Computed values

1. CdSb-type ZnAs, nitrogen-on-arsenic substitution: r2SCAN with HSE06 band edges (0/2-) transition level above the valence band 0.72 eV, (0/2-) transition level below the conduction band 0.18 eV
2. wurtzite GaN (P63mc), Si on Ga's site next to a vacancy of N: HSE (remark: Si_Ga–v_N(+4) may not be converged; shallow levels aren't counted) highest charge state in which the defect is stable 4 e
3. triclinic Rb2In2(Te4O10)(TeO3)2 (#2), barium-on-rubidium substitution, growth conditions giving the lowest defect formation energy: r2SCAN with HSE06 band edges formation energy E_f of the defect with charge +1 for a Fermi level at the top of the valence band -1.98 eV, formation energy E_f of the defect with charge -1 for a Fermi level at the top of the valence band 4.48 eV
4. ilmenite-type ZnTiO3 (R-3), (10-14) surface, ending in O over 2 O, from the bulk band edges: HSE E_vac − E_VBM 8.3 eV
5. orthorhombic K3NbSe4 (#62), arsenic-on-selenium substitution, 4c position, (x, y, z) = (0.48, 0.25, 0.08): r2SCAN+rVV10 with HSE06 band edges (remark: further charges may be stable) number of unpaired electrons in the 0 charge state 1, number of unpaired electrons in the -1 charge state 0.00
6. 1:2 ordered perovskite Ba3MgNb2O9, oxygen vacancy, 6i site at (0.17, 0.83, 0.67): HSE (remark: further charges may be stable) (2+/+) double donor level above the valence band 3.55 eV, (2+/+) double donor level below the conduction band 0.73 eV, (+/0) donor level above the valence band 3.96 eV, (+/0) donor level below the conduction band 0.32 eV
7. sillenite Bi12GeO20, lead-on-bismuth substitution: HSE (+/-) transition level above the valence band 0.99 eV, (+/-) transition level below the conduction band 2.63 eV
8. orthorhombic CaY2O4 (#63), yttrium vacancy, growth conditions giving the lowest defect formation energy: r2SCAN with HSE06 band edges (remark: further charges may be stable) midgap formation energy 1.49 eV
9. tetragonal Be(H2PO2)2 (#92), aluminum-on-beryllium substitution: r2SCAN+rVV10 with HSE06 band edges number of unpaired electrons in the +1 charge state 0.00, number of unpaired electrons in the 0 charge state 1, number of unpaired electrons in the -1 charge state 0.00
10. cubic BaZn3Sn4O12 (#204), aluminum-on-tin substitution: r2SCAN with HSE06 band edges (3+/2+) triple donor level above the valence band 0.56 eV, (3+/2+) triple donor level below the conduction band 2.39 eV, (0/-) acceptor level above the valence band 1.03 eV, (0/-) acceptor level below the conduction band 1.92 eV
11. wurtzite-kesterite Ag2ZnSiS4, silicon vacancy, growth conditions giving the lowest defect formation energy: r2SCAN with HSE06 band edges (remark: further charges may be stable) midgap formation energy 2.29 eV
12. orthorhombic MgZnSe2 (#26), zinc vacancy, growth conditions giving the lowest defect formation energy: r2SCAN+rVV10 with HSE06 band edges formation energy E_f of the defect with charge +3 for a Fermi level at the top of the valence band 1.62 eV, formation energy E_f of the defect with charge +2 for a Fermi level at the top of the valence band 1.34 eV, formation energy E_f of the defect with charge 0 for a Fermi level at the top of the valence band 2.64 eV, formation energy E_f of the defect with charge -1 for a Fermi level at the top of the valence band 2.99 eV, formation energy E_f of the defect with charge -2 for a Fermi level at the top of the valence band 4.57 eV
13. orthorhombic MgCrO4 (#63), lithium-on-magnesium substitution, host decomposition products as atomic reservoirs: r2SCAN with HSE06 band edges (remark: further charges may be stable) midgap formation energy 1.49 eV
14. triclinic InGa7O12 (#2), magnesium-on-indium substitution: r2SCAN with HSE06 band edges (remark: further charges may be stable) zero-phonon line (ZPL) for electron capture at q = 0 2.57 eV, structural relaxation energy after a defect of charge 0 captures an electron 1.12 eV, mean phonon energy ħω for electron capture at q = 0 56 meV, lower limit on the Huang–Rhys factor for electron capture by a center of charge 0 20.1, classical activation energy for non-radiative electron capture by a centre of charge 0 0.47 eV, luminescence peak if a centre of charge 0 captures an electron radiatively 1.45 eV
15. orthorhombic DySI (#59), (001) face, outermost layer I, subsurface Dy, from the bulk band edges: r2SCAN+rVV10 (remark: 4f levels left out) electron affinity χ 3.9 eV
16. CuPt2S4 (P2/m), Cl on S's site, site 2m at 0.25 0 0.76: HSE (+/0) donor level above the valence band 0.82 eV, (+/0) donor level below the conduction band 0.08 eV
17. monoclinic BaY4Si5O17 (#11), fluorine-on-oxygen substitution, 4f site at (0.36, 0.67, 0.7): r2SCAN with HSE06 band edges (+/-) transition level above the valence band 4.94 eV, (+/-) transition level below the conduction band 1.70 eV
18. orthorhombic LiSi2N3 (#36), silicon antisite on the nitrogen site, on the 4a site, fractional coordinates 0, 0.23, 0.57: HSE (remark: further charges may be stable) (0/-) acceptor level above the valence band 3.39 eV, (0/-) acceptor level below the conduction band 3.12 eV
19. orthorhombic Sc2W3O12 (#60), magnesium-on-scandium substitution: r2SCAN with HSE06 band edges spectral width of the emission at T = 300 K (e⁻ capture, initial q = 0) 0.67 eV
20. orthorhombic CaMg2Au (#63), isolated Cu solute atom: r²SCAN (remark: it replaces Au) heat of solution ΔH_sol at the solubility limit 0.14 eV, solute relaxation volume -5.1 Å³ per solute atom
21. rhombohedral MgPdO3 (#161), (11-20) face, outermost layer O, subsurface 2 O: r²SCAN out-of-plane displacement of outer oxygen atoms (positive away from the slab centre) -0.06 Å
22. cubic InAl3P4 (#215), magnesium-on-indium substitution: DD-RSH-CAM zero-phonon line (ZPL) for electron capture at q = 0 2.31 eV, structural relaxation energy after a defect of charge 0 captures an electron 0.37 eV, mean phonon energy ħω for electron capture at q = 0 38 meV, lower limit on the Huang–Rhys factor for electron capture by a center of charge 0 9.9, classical activation energy for non-radiative electron capture by a centre of charge 0 2.52 eV, luminescence peak if a centre of charge 0 captures an electron radiatively 1.94 eV
23. monoclinic Mn3CoB4 (#6), (100) face, outermost layer MnB, subsurface MnB and MnB: r²SCAN E_vac − EF 4.6 eV
24. tetragonal Cu2Te2O5Cl2 (#81), (001) face, outermost layer Cu2O2, subsurface 2 Cl: r²SCAN computed surface gap 1.22 eV